Simulation summary

With r²SCAN, we obtain for K2LiCuPbO4 in Cm a volume of 14.5 Å³/atom. With PET-MAD-S 1.6 (machine-learned potential), we obtain for Nb2MoSiGe5 in C2 a bulk elastic modulus of 148 GPa. With GAM, we obtain for Sn4HgSe5 in I4/mmm a near-Fermi-level density of states (DOS, window half-width ≈ 0.2 eV) of 0.300 states/eV per atom. With BEEF-vdW, we obtain for Cr3Al in Pm-3n a formation enthalpy of -0.07 eV atom⁻¹. Calculations on Pt3Ag5 in P4/mmm with EAM (force field) yield a Debye characteristic temperature from elastic data of 219.9 K. Calculations on TiCuSi in P6_3/mmc with r²SCAN yield a mass density of 5.697 g/cm3, a mean nearest-neighbour (NN) spacing of 2.453 Å, a unit cell dimension a of 4.002 Å, a c-axis lattice parameter of 5.861 Å and a ⟨d⟩ from the Ti site to its 12 NNs of 2.736 Å. Calculations on AuCl3 in P2_1/c (+1% biaxial strain in the (001) plane) with r2SCAN+D3(BJ) yield an electron effective mass m* of 2.04 m₀. With PBEsol, we obtain for Zr2Co2Ag in Immm a near-Fermi-level density of states (DOS, window half-width ≈ 0.2 eV) of 0.914 states/eV per atom.